Task: estimate the HSE06-D3(BJ)//r²SCAN+rVV10 result for the etch step *ZrF5 + HCl(g) → *ZrF5-Cl + H (on 1 O) (HCl splitting its H-Cl bond) on fluorinated monoclinic ZrO2(-111), with 18.0 F per nm² (1.33 nm² cell) (remark: not checked against measurements; a lower path may exist; a surface atom is also pulled from its site; other bonds change too; the product isn't quite the equation's; the surface is metastable, as it has a lower form).
Answer: E<sub>a</sub>,rev 0.36 eV

Q: What does r²SCAN give for an O atom (bonded to 1 In and 3 Zn; 2.82 Å from the defect) at interstitial H (charge -1; as a hydroxyl; nearest metals Zn at 2.4 Å, Zn at 2.4 Å, Zn at 2.6 Å, Ga at 2.7 Å and Ga at 2.8 Å) in amorphous In-Ga-Zn-O (In:Ga:Zn = 1:3:6) (remark: such values missed their lab check; a learned potential made the glass; metals trap two of the electrons, and in HSE06 such forms are almost never as stable as charge +1; includes a lasting rearrangement of the glass)?
A: The ¹⁷O quadrupole coupling C_Q (eQV_zz/h) is -3.52 MHz and the asymmetry parameter of the nuclear quadrupole interaction is 0.74.

Q: What does ωB97M-V//ωB97X-D3(BJ) give for the gas-phase dissociation IrClBr3⁻ → IrClBr2⁻ + Br (remark: not checked against measurements; a ground state's spin is unsure)?
A: The dissociation energy at 0 K is 2.71 eV.

Q: What does r²SCAN-D4//ωB97X-D3(BJ) give for the gas-phase reaction Si(CH3)3(N(CH3)2) + C6H5OH → Si(CH3)3(OC6H5) + HN(CH3)2 (second reactant: a molecular model of a phenolic hydroxyl; surface modeled: an oxidised carbon mask, or a resist) (remark: not checked against measurements; part of the path wasn't followed, so the barrier may be higher)?
A: The enthalpy barrier at 298 K with respect to the free reactants on the singlet potential energy surface is 40.3 kJ mol⁻¹.

Q: What does scalar-relativistic r²SCAN give for a pair of neutral Ca and I atoms in vacuum (lowest state found, E(AB) − E(A) − E(B)) (remark: not checked against measurements)?
A: The interatomic potential energy U(r) at r = 2 Å is 2.551 eV, the interatomic potential energy U(r) at r = 2.2 Å is -0.924 eV and the interatomic potential energy U(r) at r = 2.4 Å is -2.639 eV.

Task: estimate the r²SCAN+rVV10 result for the etch step (*Ge)(*Si)(*SiH)SiH + H(g) → (*Ge)(*SiH)SiH2 + *Si• (H• breaking the Si-Si back bond; Ge in place of one of the site's Si neighbours) on Si(100)-(2×1):H with one H on each dimer atom (surface area of 1.18 nm² per cell).
Answer: ZPE correction to the reaction energy (separated reactants → product) 0.19 eV

Q: What does ωB97M-V//ωB97X-D3(BJ) give for the gas-phase silylation Ta((CH3)3CN)(N(CH3)2)3 + SiH4 → Ta((CH3)3CN)(N(CH3)2)2(SiH3) + HN(CH3)2 (remark: not checked against measurements)?
A: The enthalpy barrier at 298 K with respect to the free reactants on the singlet potential energy surface is 123.5 kJ mol⁻¹.

Q: What does r²SCAN give for a pair made of interstitial hydrogen and the aluminum vacancy in AlN (charge -2, Cs symmetry, local vibrational mode: the 3rd highest of 3, a bend or wag of H across its bond to N)?
A: The ν<sub>harm</sub>(¹⁵N) − ν<sub>harm</sub>(¹⁴N) for substitution of one N at a distance of 1.03 Å from the defect H is -3.8 cm^-1.

Task: estimate the PBEsol ΔSCF on r²SCAN+rVV10 geometries result for an O atom (in OH; bonded to H, and to Si and Ti of the surface; donating an H bond to O) of reacted H2O2 (split into OH (on Ti) and OH (on Si and Ti)) on bare C54-TiSi2(001) (coverage 0.64 per nm²) (remark: not checked against measurements; the thin slab distorts; the surface is metastable, as it has a lower form; other products may be lower).
Answer: O 1s BE shift from O bonded to H and O in H<sub>2</sub>O<sub>2</sub> vapor, with the adsorbate-free surface's WF added -4.81 eV

Task: estimate the RPBE on rescaled r²SCAN geometries result for an unsupported 0.68-nm-thick nanosheet with (110) faces, made of Ir in Fm-3m (5-atomic-layer slab, ordered O adsorption on the top side at a coverage of 9.5 × 10¹⁴ atoms/cm², conduction along [001] at 300 K) (remark: not checked against measurements).
Answer: width-normalised ballistic conductance for a chemical potential shift of -0.2 eV 9.35 G₀/nm, width-normalised ballistic conductance for a chemical potential shift of -0.1 eV 7.27 G₀/nm, width-normalised ballistic conductance for a chemical potential shift of +0.1 eV 8.12 G₀/nm and width-normalised ballistic conductance for a chemical potential shift of +0.2 eV 11.3 G₀/nm

Q: What does ωB97M-V/SMD//B3LYP-D4 give for the second transition state in the aqueous cleavage of the In-As bond of In(OH)2(H2O)-AsH2 (a cluster model of InAs) by acid hydrolysis with H3O⁺ (3 further explicit waters, etchant at 1 mol/L, hydrolysis; at this point: In-As breaks)?
A: The Wiberg bond order between the central In and the leaving As is 0.15, the q<sub>IAO</sub>(central In) is 1.59 e and the net atomic charge of the leaving As from IAO population analysis is 0.16 e.

Task: estimate the rev-vdW-DF2 result for SiH3N(CH3)2 adsorbed on Si-terminated Mo3Si(110) (remark: this method missed its lab check on binding energies).
Answer: harmonic free energy of adsorption at 10 Pa and 200 °C -0.78 eV, harmonic free energy of adsorption at 10 Pa and 300 °C -0.48 eV and harmonic free energy of adsorption at 10 Pa and 400 °C -0.18 eV

Q: What does HSE06 on r²SCAN+rVV10 geometries give for a 3-layer MoS<sub>2</sub> nanosheet with AbA CaC AbA interlayer registry (bottom-up stacking notation, uppercase anions, clamped-ion calculation in an external out-of-plane field D/ε0 (up is positive)) (remark: not checked against measurements)?
A: The out-of-plane electronic polarisability per unit area over ε_0 (gradient of the potential step against field) is 15.21 Å.

Task: estimate the ωB97M-V//ωB97X-D3(BJ) result for the gas-phase dissociative ionization e⁻ + RuBr → Ru + Br⁺ + 2 e⁻ (remark: not checked against measurements; an atom's spin-orbit lowering may be too small).
Answer: thermodynamic threshold (T = 0 K) 15.10 eV

Q: What does LAK on r²SCAN geometries give for a Ga atom (bonded to 4 O; 3.49 Å from the defect) at an O vacancy holding one H (charge -1; as H on metal; the missing O was bonded to 1 In and 3 Zn; nearest metals Zn at 1.6 Å, Zn at 1.8 Å, In at 2.0 Å, Zn at 2.1 Å and Zn at 3.5 Å) in amorphous In-Ga-Zn-O (In:Ga:Zn = 1:1:4) (remark: such values missed their lab check; a learned potential made the glass; it may ionize in a larger cell; metals trap two of the electrons, and in HSE06 such forms are almost never as stable as charge +1)?
A: The nuclear quadrupole coupling constant C_Q of ⁷¹Ga is 15.8 MHz.

Task: estimate the r²SCAN+rVV10 result for one H2O molecule in amorphous SiO<sub>2</sub> (OH/Si = 1/6, modeled as Si<sub>36</sub>O<sub>75</sub>H<sub>6</sub>) (at one supercell's bottleneck, ringed by 7 Si and 7 O atoms and centred 2.04 Å from the nearest atom of the empty host, with a closest H–O contact of 1.97 Å) (remark: the glass is a bond-switching model).
Answer: jump length across the barrier 5.5 Å, max net atomic shift over the hop (glass atoms only) 1.1 Å, diffusion barrier of that individual hop from its less stable site, with coarser settings 0.45 eV and E<sub>m</sub> of that single hop from its lower-energy site (coarser settings) 0.70 eV

Q: What does ωB97X-D3(BJ) give for the product complex of the gas-phase reaction Al(CH3CH(CH3)O)(CH3)2 + Si(NH2)4 → Al(CH3CH(CH3)O)(CH3)(NH2) + Si(CH3)(NH2)3 (singlet; second reactant: a molecular model of an amino group; surface modeled: silicon nitride)?
A: The entropy relative to the separated reactants at 298 K and 1 bar is -180.0 J/(mol K), the length of the additional Al-N bond between the two reactants is 2.02 Å, the Mayer bond order of the additional Al–N bond between the two reactants is 0.57 and the sum of Hirshfeld charges on the atoms of the first reactant is -0.08 e.

Task: estimate the scalar-relativistic MP2 result for a pair of neutral Se and In atoms in vacuum (head-on approach along the lowest potential curve found, at the stated c.m. energy) (remark: not checked against measurements).
Answer: minimum interatomic separation R<sub>min</sub> in a collision at 1 eV 1.863 Å, minimum interatomic separation R<sub>min</sub> in a collision at 3 eV 1.785 Å, minimum interatomic separation R<sub>min</sub> in a collision at 10 eV 1.621 Å, minimum interatomic separation R<sub>min</sub> in a collision at 30 eV 1.404 Å, minimum interatomic separation R<sub>min</sub> in a collision at 100 eV 1.135 Å and minimum interatomic separation R<sub>min</sub> in a collision at 300 eV 0.904 Å

Task: estimate the rev-vdW-DF2 result for CH<sub>3</sub>CHCH adsorbed on CoSi<sub>2</sub>(110) exposing both Co and Si atoms (remark: this method missed its lab check).
Answer: E<sub>f</sub> (vs. CH<sub>4</sub>(g), H<sub>2</sub>(g)) 1.91 eV

Task: estimate the r²SCAN-D4//ωB97X-D3(BJ) result for the gas-phase dissociation Hf(MeCp)(NMe2) → Hf(NMe2) + MeCp (remark: not checked against measurements; a ground state's spin is unsure).
Answer: BDE at 0 K 4.09 eV

Task: estimate the r²SCAN+rVV10 result for the removal of one surface atom as Mo(g) on initially bare Mo(100), after adsorbing 10.1 F per nm² (0.79 nm² cell) (remark: not checked against measurements; an upper bound; r2SCAN+rVV10's magnetism here may be an artefact).
Answer: energy cost of removal at the easiest site found, with any ligands abstracted from the surface 7.46 eV

Task: estimate the HSE06-D3(BJ)//r²SCAN+rVV10 result for the reaction Hf(NMe2)4 → HfC8H24N4(H2)* (in which the surface's O-H bond parts, with what it took from the surface in brackets; Hf(NMe2)4 = tetrakis(dimethylamido)hafnium) at a full inhibitor layer of (dimethylamino)trimethylsilane (bound by SiMe3(NMe2) + H* → SiC3H9* + C2H7N; 2.7 per nm²), less one molecule per cell, on amorphous WO3 with 4.1 OH per nm² (a model of tungsten's native oxide) (1.46 nm² cell) (remark: not checked against measurements; an unconfirmed saddle; one patch of a glass that a learned potential made).
Answer: apparent barrier (transition state vs. separated reactants) 0.18 eV and energy barrier with respect to the adsorbed state 1.06 eV

Task: estimate the r²SCAN result for the Ta_Cu-C_i pair in Cu in Fm-3m (cell with 108 lattice sites, defect–defect distance 1.98 Å, 4 bridging host atoms, C 5-fold coordinated to Cu).
Answer: excess relaxation volume of the pair over the two separated defects combined 0.9 Å3, largest displacement among the host lattice atoms 0.17 Å, net Bader charge of tantalum 1.33 e, closest Ta-Cu contact 2.56 Å, displacement of Ta from the ideal lattice site 0.13 Å and net Bader charge of carbon -1.15 e

Task: estimate the LAK on r²SCAN geometries result for an O atom (neighbours Ga at 1.86 Å (which has 4 O), Zn at 1.95 Å (4 O), In at 2.09 Å (3 O); 3.37 Å from the defect) at an O vacancy holding one H (charge 0; as H on metal; the missing O was bonded to 2 In and 1 Ga; nearest metals Ga at 1.6 Å, In at 2.3 Å, In at 3.2 Å, Ga at 3.3 Å and In at 3.6 Å) in low-density amorphous InGaZnO<sub>4</sub> (4.75 g/cm³) (remark: a learned potential made the glass; this form is never the stable one in HSE06).
Answer: site-projected s spin magnetisation (PAW sphere) 0.012 electrons and l = 1 projected spin population in the atom's PAW augmentation sphere 0.066 electrons

Q: What does PBEsol ΔSCF on r²SCAN+rVV10 geometries give for an N atom (bonded to 2 H and C) of gaseous isopropylamine (iPrNH2) (isolated molecule)?
A: The N 1s CEBE (vs. vacuum, calibrated to one measured line) is 404.73 eV and the N 1s binding energy shift relative to N bonded to 3 H in gas-phase NH<sub>3</sub> is -0.79 eV.

Q: What does ωB97X-D3(BJ) give for gaseous TeCl(SH) (name: chloro(sulfanyl)tellurium)?
A: The d(Te–Cl) is 2.331 Å, the d(Te–S) is 2.331 Å and the θ_Cl-Te-S is 100 deg.

Q: What does r²SCAN give for the extrinsic stacking fault (ESF) on (111) in Pb in Fm-3m (remark: rough)?
A: The expansion normal to the fault plane is 0.03 Å.

Q: What does transition-state theory on r²SCAN+rVV10 give for the reaction O-H* + Ru(tmm)(CO)3 → O-Ru(CO)3(tmm·H)* (Ru(tmm)(CO)3 = tricarbonyl(trimethylenemethane)ruthenium) at a full inhibitor layer of (dimethylamino)trimethylsilane (bound by SiMe3(NMe2) + H* → SiC3H9* + C2H7N; 2.5 per nm²) on OH-terminated disordered RuO<sub>2</sub> layer on Ru(0001) at 3.8 OH/nm², modelling native ruthenium oxide (1.57 nm² surface unit cell, gas-phase pressure of 10 Pa) (remark: not checked against measurements; a surface atom is drawn up, over an unknown barrier; from a constrained structure, not a true saddle; one patch of a glass that a learned potential made; the true top may be higher; with estimated vibrations)?
A: The log10(ν / s⁻¹) of the reaction out of the adsorbed state at 250 °C is 12.4 and the log10 of the rate constant from the adsorbed state in s⁻¹ at 250 °C is -10.6.

Q: What does PBEsol on r²SCAN+rVV10 geometries give for rutile TiO2 with 1 Sn for Ti in 8 formula units ((001) film at +2% biaxial strain, space group P1, the ideal rutile cell's axes a ≤ b) (remark: not checked against measurements)?
A: The mean Born dynamical charge of titanium in the a direction is 5.63 e, the average Born dynamical charge of Ti along b is 5.68 e, the mean titanium Born dynamical charge along c is 7.33 e, the mean Born dynamical charge of tin in the a direction is 4.77 e, the average Born dynamical charge of Sn along b is 4.61 e and the mean tin Born dynamical charge along c is 5.20 e.

Task: estimate the a collision-limit estimate on ωB97M(2)//PBE0-D3(BJ) result for the gas-phase reaction As(nPr)3 → As(nPr)2 + nPr (remark: not checked against measurements).
Answer: upper-bound log10 k(p→∞) at 200 °C, with k in s⁻¹ -9.3, upper-bound log10 k(p→∞) at 300 °C, with k in s⁻¹ -4.0 and upper-bound log10 k(p→∞) at 400 °C, with k in s⁻¹ -0.3

Task: estimate the r²SCAN+rVV10 result for rutile TiO2 with 2 Al for Ti and 1 O vacancy in 8 formula units (lowest arrangement found, (101) film at -1% biaxial strain, space group P1) (remark: not checked against measurements).
Answer: strain energy relative to the unstrained cell 6.5 meV per formula unit and ½(σ<sub>11</sub> + σ<sub>22</sub>) in the film plane (positive when tensile) -3.6 GPa

Task: estimate the r²SCAN on r²SCAN+rVV10 geometries result for a Cl atom (bonded to Ta; accepting 2 H bonds from O; one of 5 alike) of intact adsorbed TaCl5 on hydroxylated α-Al<sub>2</sub>O<sub>3</sub>(0001) termination with 15.3 μ-OH/nm² (adsorbed at an areal density of 0.73/nm²) (remark: a bond of the surface opens).
Answer: Bader atomic charge q(Cl) in the electronic ground state -0.58 e, Bader charge on core-ionised Cl, counting the hole's positive charge 0.06 e, core-hole-induced increase in the adsorbate's Bader electron count (overestimates CT) 0.14 and range of initial-state Cl 2p3/2 core-level shifts among like atoms (max − min) 0.40 eV